Q: What does hybrid DFT (HSE06) give for Mg2Ir3Zn3 intermetallic in Amm2 (remark: doubtful: it includes the strain energy of another functional's geometry)?
A: The energy of formation is -0.32 eV per atom.

Q: What does DFT-PBEsol give for Cu2GeS2Te in Imm2 (-1% uniaxial deformation along [010])?
A: The volume is 20.3 Å³ per atom.